Calculated properties

* cubic RbTaN₂ [Fd3̄m]: r2SCAN magnetic moment 0.00 μB/atom